Relaxed structures from a DFT study of these cases:
- Fe on Ga's site with added H near the interface of Al2O3 on GaN(0001)
- Fe on Ga's site near the interface of Al2O3 on GaN(0001)

They can include metastable forms and reference structures, such as a clean host or a free molecule. Learned potentials proposed many of the starting structures, and made any amorphous part.

A periodic cell (Al52FeGa74H5N75O79, charge -3, net moment 1 μB), relaxed in r2SCAN:
286
Lattice="11.4785 0 0 -0.4415 11.47 0 -0.3313 -0.3754 23.6772" pbc="T T T"
N 7.868 5.501 0.022
N 0.794 10.091 0.011
N 8.742 2.462 0.091
N 2.528 4.012 0.07
N 10.958 4.793 0.114
N 6.965 8.555 0.131
N 6.542 0.177 0.206
N 0.337 1.695 0.166
N 4.753 6.267 0.154
N 1.688 7.064 0.232
N 3.911 9.368 0.176
N 10.05 7.836 0.272
N 9.154 10.891 0.268
Ga 5.163 1.489 0.666
Ga 2.159 2.198 0.695
Ga 7.359 3.743 0.676
Ga 2.546 10.632 0.736
Ga 8.299 0.738 0.842
Ga 10.476 3.014 0.765
Ga 4.315 4.472 0.752
Ga 1.227 5.25 0.806
Ga 9.581 6.01 0.807
Ga 6.559 6.753 0.772
Ga 3.482 7.574 0.814
Ga 0.347 8.361 0.825
Ga 5.676 9.835 0.819
Ga 10.969 11.344 0.786
Ga 8.687 9.082 0.879
N 5.19 1.451 2.642
N 2.114 2.213 2.65
N 10.5 2.983 2.705
N 7.398 3.737 2.665
N 4.311 4.494 2.703
N 1.228 5.274 2.738
N 9.616 6.024 2.747
N 6.533 6.791 2.722
N 3.438 7.562 2.739
N 0.357 8.336 2.748
N 5.658 9.862 2.744
N 2.545 10.629 2.685
N 10.952 11.383 2.716
N 8.283 0.703 2.759
N 8.725 9.089 2.789
Ga 3.434 0.946 3.333
Ga 5.643 3.219 3.341
Ga 6.506 0.193 3.372
Ga 0.355 1.708 3.35
Ga 8.73 2.49 3.378
Ga 2.549 3.984 3.364
Ga 10.944 4.754 3.399
Ga 7.845 5.505 3.37
Ga 4.764 6.277 3.364
Ga 1.672 7.056 3.406
Ga 10.068 7.813 3.404
Ga 6.96 8.573 3.409
Ga 3.876 9.359 3.361
Ga 0.797 10.119 3.395
Ga 9.172 10.888 3.383
N 6.509 0.185 5.312
N 3.427 0.951 5.27
N 0.35 1.709 5.284
N 8.746 2.471 5.327
N 5.648 3.225 5.294
N 2.543 3.997 5.312
N 10.946 4.754 5.344
N 7.857 5.519 5.316
N 4.763 6.288 5.31
N 1.663 7.058 5.342
N 10.075 7.819 5.341
N 6.969 8.585 5.342
N 3.883 9.343 5.288
N 0.788 10.12 5.314
N 9.158 10.877 5.306
Ga 4.317 4.499 5.935
Ga 11.373 -0.079 5.966
Ga 8.284 0.679 5.971
Ga 5.172 1.446 5.971
Ga 2.103 2.203 5.968
Ga 10.522 2.959 6.005
Ga 7.412 3.737 5.964
Ga 1.229 5.277 6.002
Ga 9.623 6.038 5.982
Ga 6.533 6.796 5.958
Ga 3.432 7.573 5.958
Ga 0.357 8.363 6.048
Ga 8.751 9.096 5.979
Ga 5.631 9.869 5.968
Ga 2.558 10.629 5.96
N 11.256 -0.04 7.833
N 2.67 10.622 7.828
N 8.252 0.679 7.917
N 5.159 1.465 7.909
N 2.102 2.223 7.91
N 7.418 3.745 7.911
N 4.318 4.511 7.878
N 9.614 6.037 7.928
N 6.541 6.807 7.901
N 3.435 7.562 7.904
N 8.759 9.079 7.924
N 5.661 9.869 7.91
N 10.532 2.96 7.957
N 1.224 5.278 7.97
N 0.361 8.368 7.966
Ga 8.754 2.447 8.533
Ga 5.634 3.226 8.509
Ga 2.564 3.976 8.534
Ga 4.765 6.298 8.49
Ga 6.99 8.611 8.516
Ga 3.862 9.364 8.524
Ga 6.483 0.208 8.55
Ga 3.353 0.87 8.591
Ga 0.389 1.562 8.634
Ga 10.912 4.75 8.573
Ga 7.856 5.532 8.554
Ga 1.655 7.114 8.577
Ga 10.117 7.827 8.584
Ga 9.182 10.881 8.554
Fe 0.817 10.298 8.727
H 1.591 0.186 9.307
N 5.636 3.257 10.446
N 4.779 6.32 10.42
N 6.492 0.249 10.512
N 8.734 2.456 10.483
N 2.6 3.961 10.51
N 7.812 5.531 10.525
N 6.996 8.66 10.456
N 3.861 9.373 10.483
N 9.217 10.887 10.52
N 3.434 0.928 10.579
N 10.873 4.746 10.564
N 1.699 7.008 10.578
N 10.066 7.742 10.553
N 0.325 1.651 10.669
N 0.8 9.952 10.768
Ga 7.394 3.72 11.047
Ga 1.226 5.204 10.994
Ga 5.631 9.921 11.043
Ga 10.471 2.931 11.131
Ga 4.37 4.555 11.06
Ga 6.511 6.869 11.061
Ga 3.479 7.592 11.079
Ga 8.789 9.112 11.078
Ga 8.29 0.664 11.162
Ga 5.154 1.522 11.181
Ga 2.119 2.191 11.197
Ga 2.513 10.604 11.197
Ga 9.534 6.02 11.258
Ga 0.341 8.215 11.275
Ga -0.486 11.25 11.281
H 8.312 0.645 12.703
O 1.099 5.022 12.844
O 6.58 7.37 12.841
O 7.323 3.393 12.891
O 4.762 4.78 12.921
O 3.876 7.503 12.896
O 9.066 8.976 12.931
O 5.357 9.98 12.879
O 4.815 1.945 12.974
O 1.846 2.456 13.062
O 10.392 3.006 13.101
O 9.021 6.131 13.143
O 2.572 10.87 13.141
O 0.198 7.848 13.224
O -0.304 10.759 13.165
Al 8.141 7.676 13.649
Al 5.611 3.329 13.74
Al 0.514 3.574 13.776
Al 5.295 8.365 13.792
Al 8.734 2.902 13.88
Al 4.012 6.061 13.918
Al 0.823 6.369 13.938
Al 4.19 10.871 13.921
Al 10.567 9.225 14.054
Al 1.128 11.164 14.299
Al 2.845 2.428 14.54
O 8.642 1.333 14.764
O -0.311 5.248 14.835
O 2.412 6.2 14.772
Al 9.325 5.735 14.907
O 6.961 8.608 14.861
O 5.515 0.454 15.023
O 4.112 3.629 15.014
O 4.257 9.403 14.972
O 5.073 6.839 15.07
O 9.619 7.617 15.121
O 0.419 0.815 15.179
O 6.63 2.978 15.243
O 8.967 4.012 15.195
O 9.439 10.239 15.247
Al 10.149 0.498 15.345
O 3.015 0.807 15.289
O 0.729 9.667 15.258
O 1.344 3.181 15.375
Al 7.004 1.172 15.585
O 7.517 5.928 15.676
Al 7.952 9.631 15.948
Al 6.49 7.309 16.122
Al 7.457 4.212 16.301
Al 4.473 0.85 16.501
Al 2.406 6.484 16.517
Al 0.621 1.968 16.628
Al -0.176 5.039 16.623
O 7.228 11.081 16.554
Al 4.351 3.972 16.738
Al 4.059 9.152 16.657
O 10.318 1.408 16.844
O 2.568 8.213 16.855
Al 0.98 9.141 16.898
O 9.723 5.823 16.977
O 0.749 6.437 16.956
Al 9.614 7.609 17.014
O 7.962 8.271 17.099
O 6.134 1.438 17.21
O 3.819 2.387 17.311
O 5.319 8.052 17.346
O 5.926 4.523 17.392
O 3.244 5.229 17.424
O 10.779 8.886 17.441
O -0.06 3.528 17.508
O 3.967 10.749 17.454
O 8.502 3.81 17.782
Al 9.575 2.458 18.015
Al 7.141 0.368 18.071
O 1.484 1.396 18.122
O 1.562 9.874 18.481
O 8.489 1.19 18.747
Al 9.063 5.358 18.696
Al 3.32 2.339 19.002
O 9.698 7.234 19.014
Al 5.069 7.679 19.061
Al 10.258 9.286 19.124
Al 1.521 -0.01 19.21
Al 5.899 4.647 19.22
O 5.9 10.796 19.244
O 2.128 3.688 19.327
O 8.669 10.122 19.323
Al 4.083 10.656 19.349
O -0.639 11.008 19.309
Al 0.307 3.462 19.384
O 10.713 4.961 19.438
Al 2.929 5.326 19.37
O 4.65 6.017 19.424
O 3.745 8.815 19.407
O 10.558 2.189 19.508
O 1.686 6.649 19.47
O 3.397 0.611 19.587
Al 1.946 8.453 19.647
Al 9.852 0.495 19.665
O 4.813 3.281 19.683
O 7.544 5.218 19.704
Al -0.186 6.665 19.805
O 6.501 8.093 19.923
Al 7.108 9.686 19.852
O 0.124 8.502 20.07
O 1.579 -0.272 21.123
O 6.738 2.097 21.318
O 0.538 3.628 21.299
O 3.05 5.132 21.291
O 3.976 10.624 21.306
O 9.31 0.624 21.393
O 3.391 2.291 21.521
O 5.813 4.784 21.511
O 10.789 6.319 21.543
O 2.046 8.664 21.459
Al 5.246 2.946 21.568
O 8.97 3.861 21.565
O 7.238 9.76 21.617
Al 3.163 0.461 21.675
Al 7.611 5.138 21.66
O 8.026 6.928 21.709
O 4.828 7.647 21.722
O 10.017 9.265 21.703
Al 0.476 9.597 21.759
Al 8.35 2.137 21.889
Al 2.232 3.648 21.873
Al 10.612 4.523 21.92
Al 6.633 8.07 21.885
Al 4.479 5.9 21.978
Al 3.668 9.01 22.011
Al 9.633 7.527 22.131
Al 8.76 10.479 22.136
H -0.016 1.301 22.822
H 6.245 -0.227 22.863
H 1.352 6.71 22.889
N 3.096 0.515 23.628
N 5.262 2.872 23.622

A periodic cell (Al52FeGa74H5N75O79, charge -2, net moment 2 μB), relaxed in r2SCAN:
286
Lattice="11.4785 0 0 -0.4415 11.47 0 -0.3313 -0.3754 23.6772" pbc="T T T"
N 7.866 5.501 0.029
N 0.793 10.091 0.017
N 8.742 2.462 0.096
N 2.528 4.012 0.074
N 10.957 4.791 0.112
N 6.965 8.555 0.135
N 6.541 0.177 0.209
N 0.336 1.694 0.17
N 4.753 6.267 0.157
N 1.687 7.065 0.234
N 3.91 9.368 0.177
N 10.049 7.835 0.275
N 9.153 10.89 0.269
Ga 5.163 1.488 0.669
Ga 2.158 2.199 0.696
Ga 7.359 3.742 0.677
Ga 2.546 10.631 0.736
Ga 8.299 0.737 0.842
Ga 10.476 3.015 0.765
Ga 4.315 4.473 0.753
Ga 1.225 5.249 0.804
Ga 9.581 6.009 0.806
Ga 6.558 6.753 0.772
Ga 3.482 7.574 0.812
Ga 0.345 8.36 0.826
Ga 5.675 9.833 0.819
Ga 10.966 11.343 0.786
Ga 8.687 9.082 0.878
N 5.19 1.45 2.644
N 2.114 2.212 2.65
N 10.501 2.983 2.704
N 7.398 3.735 2.666
N 4.311 4.493 2.704
N 1.228 5.272 2.735
N 9.617 6.022 2.746
N 6.533 6.79 2.722
N 3.438 7.561 2.737
N 0.357 8.335 2.748
N 5.658 9.861 2.743
N 2.545 10.628 2.685
N 10.952 11.382 2.715
N 8.284 0.702 2.758
N 8.726 9.088 2.788
Ga 3.434 0.945 3.333
Ga 0.355 1.707 3.349
Ga 5.643 3.218 3.341
Ga 6.507 0.191 3.371
Ga 8.731 2.489 3.377
Ga 2.549 3.984 3.363
Ga 10.945 4.754 3.398
Ga 7.846 5.505 3.369
Ga 4.764 6.277 3.363
Ga 1.673 7.055 3.405
Ga 10.068 7.812 3.402
Ga 6.961 8.573 3.409
Ga 3.876 9.357 3.359
Ga 0.797 10.119 3.395
Ga 9.173 10.887 3.383
N 6.509 0.185 5.309
N 3.426 0.952 5.266
N 0.35 1.709 5.281
N 8.746 2.472 5.322
N 5.648 3.225 5.29
N 2.542 3.997 5.308
N 10.947 4.754 5.34
N 7.857 5.519 5.311
N 4.764 6.288 5.306
N 1.664 7.057 5.338
N 10.075 7.819 5.336
N 6.969 8.585 5.339
N 3.883 9.343 5.284
N 0.787 10.121 5.312
N 9.158 10.878 5.303
Ga 4.317 4.499 5.934
Ga 11.373 -0.078 5.966
Ga 8.285 0.679 5.969
Ga 5.172 1.445 5.969
Ga 2.103 2.203 5.968
Ga 10.522 2.959 6.004
Ga 7.412 3.737 5.962
Ga 1.229 5.277 6.002
Ga 9.623 6.038 5.981
Ga 6.534 6.796 5.956
Ga 3.433 7.574 5.957
Ga 0.357 8.362 6.045
Ga 8.751 9.096 5.978
Ga 5.632 9.868 5.966
Ga 2.558 10.629 5.958
N 11.258 -0.037 7.832
N 2.67 10.62 7.825
N 8.253 0.68 7.912
N 5.158 1.464 7.904
N 2.102 2.224 7.906
N 7.418 3.744 7.905
N 4.319 4.511 7.873
N 9.615 6.038 7.923
N 6.543 6.807 7.896
N 3.437 7.561 7.898
N 8.761 9.08 7.919
N 5.662 9.868 7.905
N 10.531 2.963 7.952
N 1.225 5.278 7.965
N 0.364 8.367 7.961
Ga 6.484 0.208 8.548
Ga 8.754 2.448 8.532
Ga 5.634 3.225 8.507
Ga 2.566 3.977 8.533
Ga 4.767 6.298 8.489
Ga 6.992 8.611 8.514
Ga 3.864 9.364 8.523
Ga 3.352 0.87 8.591
Ga 0.388 1.568 8.632
Ga 10.912 4.751 8.572
Ga 7.856 5.532 8.553
Ga 1.657 7.113 8.575
Ga 10.119 7.829 8.582
Ga 9.183 10.882 8.554
Fe 0.824 10.297 8.718
H 1.588 0.184 9.305
N 5.637 3.259 10.44
N 4.781 6.32 10.416
N 6.494 0.248 10.506
N 8.735 2.458 10.479
N 2.6 3.963 10.506
N 7.813 5.532 10.52
N 10.068 7.744 10.548
N 6.997 8.661 10.452
N 3.86 9.374 10.479
N 9.219 10.889 10.518
N 3.434 0.93 10.576
N 10.874 4.748 10.559
N 1.7 7.011 10.573
N 0.327 1.653 10.665
N 0.799 9.958 10.759
Ga 7.395 3.721 11.046
Ga 1.227 5.207 10.993
Ga 5.633 9.921 11.042
Ga 10.471 2.933 11.131
Ga 4.371 4.555 11.059
Ga 6.512 6.87 11.06
Ga 3.481 7.593 11.078
Ga 8.79 9.114 11.077
Ga 8.291 0.665 11.161
Ga 5.157 1.522 11.176
Ga 2.121 2.193 11.199
Ga 2.513 10.606 11.199
Ga 9.535 6.022 11.255
Ga 0.342 8.22 11.272
Ga -0.488 11.253 11.287
H 8.313 0.647 12.701
O 1.099 5.028 12.841
O 6.582 7.372 12.838
O 7.326 3.396 12.888
O 4.761 4.778 12.916
O 3.877 7.501 12.893
O 9.069 8.977 12.928
O 5.358 9.979 12.875
O 4.827 1.94 12.966
O 1.845 2.462 13.063
O 10.391 3.011 13.095
O 9.025 6.133 13.136
O 2.574 10.871 13.137
O 0.201 7.852 13.217
O -0.3 10.763 13.165
Al 8.144 7.678 13.648
Al 5.613 3.327 13.736
Al 0.511 3.582 13.776
Al 5.296 8.364 13.791
Al 8.735 2.902 13.88
Al 4.013 6.059 13.917
Al 0.826 6.375 13.937
Al 4.193 10.872 13.918
Al 10.57 9.228 14.053
Al 1.132 11.166 14.303
Al 2.836 2.432 14.547
O 8.645 1.334 14.764
O -0.31 5.25 14.833
O 2.413 6.201 14.773
Al 9.326 5.735 14.901
O 6.963 8.609 14.86
O 5.516 0.453 15.022
O 4.11 3.63 15.01
O 4.257 9.403 14.969
O 5.074 6.839 15.068
O 9.621 7.615 15.118
O 0.42 0.814 15.187
O 6.632 2.979 15.24
O 8.971 4.012 15.195
O 9.441 10.238 15.247
O 3.014 0.807 15.287
O 0.731 9.666 15.258
Al 10.15 0.498 15.352
O 1.338 3.184 15.378
Al 7.006 1.173 15.584
O 7.521 5.93 15.674
Al 7.951 9.633 15.947
Al 6.492 7.309 16.12
Al 7.46 4.213 16.298
Al 4.475 0.849 16.497
Al 2.408 6.484 16.517
Al 0.619 1.97 16.634
Al -0.175 5.039 16.621
O 7.23 11.083 16.557
Al 4.351 3.974 16.734
Al 4.061 9.153 16.654
O 10.317 1.409 16.852
O 2.57 8.213 16.861
Al 0.982 9.139 16.899
O 9.726 5.823 16.985
O 0.751 6.436 16.957
Al 9.614 7.608 17.009
O 7.964 8.273 17.1
O 6.133 1.439 17.209
O 3.818 2.388 17.305
O 5.319 8.052 17.347
O 5.926 4.525 17.389
O 3.244 5.228 17.429
O 10.782 8.883 17.444
O -0.058 3.532 17.517
O 3.964 10.75 17.456
O 8.499 3.812 17.785
Al 9.569 2.457 18.021
Al 7.138 0.369 18.071
O 1.49 1.405 18.134
O 1.562 9.874 18.486
Al 9.061 5.358 18.7
O 8.484 1.189 18.755
Al 3.307 2.335 18.989
O 9.698 7.233 19.024
Al 5.069 7.679 19.06
Al 10.258 9.284 19.123
Al 1.52 -0.01 19.215
Al 5.896 4.644 19.213
O 5.898 10.796 19.247
O 2.127 3.688 19.341
O 8.672 10.12 19.339
Al 4.081 10.656 19.348
O -0.639 11.008 19.313
Al 0.304 3.46 19.387
Al 2.928 5.325 19.371
O 4.65 6.016 19.433
O 3.746 8.814 19.421
O 10.555 2.189 19.514
O 10.706 4.957 19.461
O 1.683 6.648 19.477
O 3.395 0.612 19.598
Al 9.851 0.493 19.668
O 4.808 3.28 19.685
O 7.539 5.213 19.71
Al 1.945 8.452 19.65
Al -0.188 6.666 19.811
O 6.498 8.092 19.928
Al 7.105 9.686 19.853
O 0.122 8.505 20.079
O 1.576 -0.27 21.134
O 6.732 2.092 21.331
O 0.537 3.619 21.309
O 3.046 5.135 21.299
O 3.976 10.626 21.315
O 9.311 0.625 21.401
O 3.396 2.291 21.539
O 5.81 4.779 21.526
O 2.043 8.663 21.466
Al 5.242 2.945 21.565
O 8.965 3.859 21.573
O 10.793 6.322 21.554
O 7.234 9.76 21.622
Al 3.164 0.462 21.675
Al 7.607 5.135 21.658
O 8.024 6.924 21.716
O 4.829 7.647 21.732
O 10.017 9.264 21.717
Al 0.474 9.596 21.758
Al 8.347 2.135 21.891
Al 2.233 3.648 21.872
Al 10.61 4.523 21.912
Al 6.632 8.069 21.884
Al 4.479 5.9 21.977
Al 3.668 9.01 22.008
Al 9.632 7.527 22.132
Al 8.756 10.477 22.135
H -0.016 1.301 22.826
H 6.243 -0.226 22.866
H 1.35 6.712 22.891
N 3.094 0.516 23.636
N 5.261 2.871 23.634

A periodic cell (Al52FeGa74H5N75O79, charge -2, net moment 4 μB), relaxed in r2SCAN:
286
Lattice="11.4785 0 0 -0.4415 11.47 0 -0.3313 -0.3754 23.6772" pbc="T T T"
N 7.866 5.5 0.028
N 0.793 10.09 0.014
N 8.741 2.461 0.093
N 2.528 4.012 0.071
N 10.956 4.79 0.108
N 6.965 8.554 0.133
N 6.541 0.176 0.206
N 0.336 1.692 0.166
N 4.753 6.267 0.153
N 1.687 7.064 0.23
N 3.91 9.367 0.176
N 10.048 7.834 0.273
N 9.153 10.889 0.268
Ga 5.163 1.486 0.666
Ga 2.158 2.198 0.691
Ga 7.359 3.74 0.676
Ga 4.316 4.472 0.748
Ga 2.546 10.629 0.733
Ga 8.298 0.737 0.84
Ga 10.475 3.014 0.76
Ga 1.224 5.249 0.799
Ga 9.581 6.007 0.804
Ga 6.558 6.752 0.77
Ga 3.483 7.572 0.809
Ga 0.345 8.358 0.823
Ga 5.676 9.833 0.817
Ga 10.966 11.341 0.784
Ga 8.687 9.08 0.876
N 5.191 1.448 2.639
N 2.115 2.211 2.644
N 10.501 2.98 2.699
N 7.399 3.732 2.665
N 4.315 4.492 2.698
N 1.226 5.27 2.729
N 9.616 6.017 2.744
N 6.534 6.788 2.72
N 3.439 7.558 2.733
N 0.357 8.331 2.745
N 5.659 9.86 2.741
N 2.545 10.624 2.681
N 10.953 11.379 2.712
N 8.283 0.701 2.755
N 8.725 9.085 2.785
Ga 3.435 0.943 3.327
Ga 0.356 1.705 3.343
Ga 5.643 3.215 3.339
Ga 6.506 0.19 3.37
Ga 8.733 2.486 3.376
Ga 2.551 3.985 3.354
Ga 10.945 4.75 3.397
Ga 7.845 5.501 3.367
Ga 4.765 6.275 3.36
Ga 1.673 7.051 3.399
Ga 10.066 7.807 3.397
Ga 6.96 8.571 3.406
Ga 3.877 9.354 3.354
Ga 0.797 10.114 3.392
Ga 9.171 10.884 3.376
N 6.508 0.184 5.309
N 3.427 0.948 5.258
N 0.353 1.706 5.273
N 8.75 2.469 5.322
N 5.648 3.22 5.289
N 2.547 4.002 5.294
N 10.947 4.747 5.34
N 7.855 5.514 5.309
N 4.765 6.287 5.303
N 1.666 7.051 5.331
N 10.07 7.809 5.331
N 6.968 8.582 5.337
N 3.884 9.339 5.279
N 0.786 10.111 5.311
N 9.155 10.873 5.295
Ga 4.319 4.497 5.931
Ga 2.561 10.627 5.947
Ga 11.369 -0.079 5.95
Ga 8.285 0.677 5.967
Ga 5.168 1.442 5.974
Ga 2.108 2.209 5.953
Ga 10.528 2.95 6.01
Ga 7.413 3.731 5.962
Ga 1.23 5.27 5.997
Ga 9.622 6.028 5.979
Ga 6.534 6.793 5.954
Ga 3.433 7.57 5.952
Ga 0.353 8.344 6.03
Ga 8.751 9.092 5.973
Ga 5.632 9.867 5.963
N 11.271 -0.048 7.818
N 2.655 10.624 7.819
N 8.257 0.675 7.91
N 5.151 1.458 7.909
N 2.118 2.25 7.876
N 7.419 3.734 7.905
N 4.328 4.516 7.871
N 9.607 6.015 7.921
N 6.545 6.807 7.894
N 3.435 7.563 7.896
N 0.343 8.294 7.943
N 8.762 9.076 7.916
N 5.657 9.868 7.903
N 10.544 2.943 7.96
N 1.226 5.266 7.961
Ga 6.484 0.209 8.549
Ga 8.763 2.443 8.535
Ga 5.634 3.219 8.508
Ga 2.575 3.979 8.528
Ga 4.77 6.3 8.487
Ga 6.99 8.611 8.512
Ga 3.861 9.368 8.518
Ga 9.188 10.882 8.545
Ga 3.327 0.882 8.61
Ga 10.914 4.735 8.573
Ga 7.849 5.521 8.553
Ga 1.662 7.085 8.571
Ga 10.098 7.799 8.578
Ga 0.433 1.549 8.659
Fe 0.802 10.22 8.696
H 1.611 0.315 9.303
N 5.638 3.26 10.442
N 4.78 6.321 10.415
N 6.997 8.662 10.45
N 6.505 0.247 10.506
N 8.733 2.46 10.482
N 2.6 3.959 10.505
N 7.812 5.534 10.521
N 10.068 7.745 10.547
N 3.858 9.377 10.477
N 9.23 10.888 10.511
N 3.453 0.933 10.601
N 10.872 4.752 10.561
N 1.7 7.009 10.571
N 0.315 1.665 10.708
N 0.804 9.96 10.744
Ga 7.394 3.723 11.049
Ga 1.227 5.202 10.994
Ga 5.634 9.923 11.04
Ga 10.463 2.942 11.148
Ga 4.37 4.554 11.059
Ga 6.511 6.871 11.059
Ga 3.481 7.593 11.075
Ga 8.791 9.116 11.073
Ga 8.3 0.664 11.159
Ga 5.175 1.523 11.187
Ga 2.122 2.189 11.211
Ga 2.525 10.613 11.216
Ga 9.533 6.023 11.256
Ga 0.343 8.215 11.277
Ga -0.487 11.266 11.302
H 8.331 0.637 12.7
O 1.097 5.031 12.843
O 6.579 7.377 12.837
O 7.328 3.407 12.893
O 4.758 4.778 12.918
O 3.874 7.502 12.891
O 9.07 8.981 12.925
O 5.353 9.982 12.873
O 4.852 1.932 12.979
O 1.854 2.472 13.077
O 10.385 3.025 13.113
O 9.022 6.139 13.138
O 2.571 10.87 13.145
O 0.203 7.856 13.215
O -0.292 10.759 13.162
Al 8.14 7.684 13.646
Al 5.615 3.331 13.741
Al 0.511 3.586 13.781
Al 5.291 8.368 13.79
Al 8.731 2.912 13.891
Al 4.011 6.061 13.918
Al 0.825 6.377 13.938
Al 4.196 10.88 13.92
Al 10.567 9.229 14.057
Al 1.131 11.171 14.311
Al 2.83 2.441 14.567
O 8.64 1.34 14.767
O -0.311 5.26 14.836
O 2.412 6.204 14.775
Al 9.325 5.742 14.903
O 6.962 8.614 14.859
O 5.515 0.453 15.034
O 4.11 3.636 15.016
O 4.256 9.407 14.969
O 5.074 6.844 15.065
O 9.622 7.623 15.119
O 0.413 0.82 15.185
O 6.632 2.986 15.247
O 8.971 4.02 15.206
O 9.438 10.244 15.244
O 3.009 0.811 15.293
O 0.727 9.67 15.262
Al 10.143 0.504 15.355
O 1.331 3.192 15.39
Al 7.003 1.179 15.591
O 7.52 5.936 15.677
Al 7.949 9.638 15.948
Al 6.49 7.314 16.119
Al 7.46 4.22 16.306
Al 4.473 0.851 16.504
Al 2.405 6.485 16.521
Al 0.612 1.971 16.639
Al -0.179 5.04 16.623
O 7.232 11.089 16.561
Al 4.354 3.978 16.741
Al 4.058 9.155 16.653
O 10.313 1.408 16.858
O 2.567 8.215 16.86
Al 0.981 9.144 16.903
O 9.724 5.829 16.989
O 0.752 6.431 16.968
Al 9.612 7.614 17.011
O 7.962 8.279 17.1
O 6.131 1.443 17.215
O 3.816 2.391 17.308
O 5.317 8.054 17.347
O 5.927 4.531 17.395
O 3.246 5.232 17.433
O 10.781 8.885 17.447
O -0.07 3.532 17.521
O 3.962 10.75 17.458
O 8.498 3.816 17.792
Al 9.57 2.462 18.026
Al 7.139 0.374 18.076
O 1.486 1.405 18.134
O 1.563 9.876 18.488
Al 9.061 5.363 18.703
O 8.483 1.194 18.76
Al 3.308 2.338 18.993
O 9.697 7.238 19.029
Al 5.068 7.68 19.06
Al 10.257 9.284 19.127
Al 1.518 -0.009 19.217
Al 5.896 4.647 19.219
O 5.897 10.797 19.247
O 2.125 3.689 19.34
O 8.67 10.124 19.338
Al 4.081 10.657 19.349
O -0.639 11.009 19.315
Al 0.303 3.461 19.39
Al 2.927 5.327 19.372
O 4.649 6.019 19.437
O 3.746 8.816 19.421
O 10.555 2.189 19.519
O 10.705 4.959 19.465
O 1.683 6.65 19.48
O 3.394 0.613 19.597
Al 9.85 0.494 19.669
O 4.807 3.283 19.685
O 7.539 5.219 19.713
Al 1.946 8.453 19.651
Al -0.187 6.668 19.811
O 6.499 8.092 19.927
Al 7.105 9.687 19.852
O 0.123 8.507 20.08
O 1.576 -0.269 21.134
O 6.732 2.091 21.328
O 0.537 3.62 21.309
O 3.046 5.135 21.299
O 3.976 10.628 21.314
O 9.311 0.625 21.401
O 3.395 2.291 21.536
O 5.81 4.779 21.523
O 2.044 8.665 21.466
Al 5.242 2.945 21.565
O 8.964 3.859 21.571
O 10.794 6.324 21.555
O 7.233 9.76 21.621
Al 3.164 0.462 21.674
Al 7.607 5.136 21.659
O 8.024 6.925 21.716
O 4.829 7.648 21.731
O 10.015 9.265 21.715
Al 0.474 9.596 21.757
Al 8.347 2.135 21.888
Al 2.233 3.648 21.871
Al 10.609 4.524 21.908
Al 6.632 8.07 21.883
Al 4.479 5.901 21.973
Al 3.669 9.011 22.007
Al 9.632 7.527 22.131
Al 8.755 10.477 22.134
H -0.017 1.299 22.822
H 6.244 -0.228 22.863
H 1.35 6.712 22.887
N 3.095 0.515 23.633
N 5.262 2.87 23.63
